Calculated properties

Ga4 Ge5 La2 Lu10 Mg9 O48 Ta2 (space group I-4, no. 82), (001) surface | r²SCAN | surface energy γ: 1.50 J m-2
H3 Mg1 Ni1 (space group Pm-3m, no. 221) | r²SCAN | net magnetic moment μ: 0.00 μB per atom
Cu3 Hg1 I1 Se48 Ti24 (space group Pm, no. 6), (001) surface | r2SCAN+rVV10 | surface energy γ: 0.05 J m-2
As2 Ba4 K1 Na1 O1 (space group I4/mcm, no. 140) | r2SCAN+rVV10 | net magnetic moment μ: 0.00 μB per atom
As1 I1 O2 Pb1 (space group Cc, no. 9) | HSE06+D3 | calculated VBM–CBM gap: 2.72 eV
Ga1 O2 V1 (space group R-3m, no. 166) | r²SCAN | ΔHf: -1.98 eV atom⁻¹
B1 F7 Sn2 (space group Pnma, no. 62) | r2SCAN+rVV10 | EST (hole): 1.24 eV | hole polaron level above the VBM: 3.02 eV
Hf1 O5 Sc2 (space group Cmcm, no. 63), (110) surface, against: GaAs | r²SCAN | ionisation potential from a semi-local functional: 6.61 eV | semilocal EA: 1.31 eV
MgScReN4 (space group P4122) | r²SCAN | elastic shear modulus: 103 GPa | elastic modulus (E): 259 GPa
Al1 Cu1 Ni2 (space group I4/mmm, no. 139) | r²SCAN | average volume per atom: 11.2 A^3/atom
Ge3 La4 (space group I-43d, no. 220) | r2SCAN+rVV10 | average formation energy E_f for a vacancy set: 2.56 eV
Ba2 Nd1 O6 Ta1 (space group C2/m, no. 12) | HSE06 (remark: 4f levels left out) | calculated lowest direct bandgap: 5.12 eV
Al5 I1 Li1 Sb5 (space group Pmn2_1, no. 31) | r2SCAN+rVV10 | elastic shear modulus: 22 GPa | elastic modulus (E): 56 GPa
copper vanadium selenide (space group Fmm2, no. 42), (100) surface | r²SCAN | surface energy γ: 0.57 J m-2
Al3 Mo2 O12 Y3 (space group Ia-3d, no. 230) | r2SCAN+U | average volume per atom: 11.8 A^3/atom
B1 O6 Sc3 (space group Pnma, no. 62) | r2SCANh | calculated VBM–CBM gap: 5.80 eV
Hg4 S3 Se1 (space group P-43m, no. 215) | HSE06 | calculated lowest direct bandgap: 0.19 eV | calculated Eg (with SOC): 0.16 eV | volumetric mass density: 7.56 g/cm3 | ΔE vs. competing phases: 4 meV/atom
F3 H2 N1 Zn2 (space group Pmmn, no. 59) | HSE06 | calculated VBM–CBM gap: 5.11 eV
PbS (space group P4/ncc) | r2SCANh | ΔHf: -0.64 eV atom⁻¹; vs experimental value: PbS (Fm-3m): formation enthalpy -100.4 kJ/mol, or -0.5203 eV/atom (298 K)
PbAs2O6 (space group P-31m) | r²SCAN | average volume per atom: 12.7 A^3/atom
Ti5Ge4 (space group P41212), interstitial O | r²SCAN | binding energy Eb of one inserted O atom: 2.93 eV | change in cell volume induced by one extra oxygen atom: 8.6 Å³ | net cell magnetic moment change ΔM for one added O atom: 0.00 Bohr magnetons
Ge1 O4 Rh1 (space group Cmmm, no. 65) | r²SCAN | maximum local magnetic moment: 0.41 Bohr magnetons | magnetic polarization J: 0.00 T | magnitude of the spin polarisation P at the Fermi energy: 0.00 % | energy of the lowest non-ferromagnetic order relative to the ferromagnetic state: -5 meV per magnetic atom
BiAlS3 (space group C2/m) | r2SCAN+rVV10 | ΔHf: -0.80 eV atom⁻¹
F1 Ge1 O1 Rb1 (space group Pna2_1, no. 33) | HSE06 | calculated VBM–CBM gap: 4.20 eV